Computed values

At the LDA on r²SCAN+rVV10 geometries level, a short-circuited Pt(001)/PbTiO3(001)/Pt(001) capacitor with a tetragonal P4mm film (17 cation planes thick, ending in TiO2, fcc Pt strained to fit the film, abrupt single-domain model, with Sn in place of all the outermost cations at its top interface) (remark: not checked against measurements) shows a ΔE (P_up state minus P_down state) of -1.69 J/m².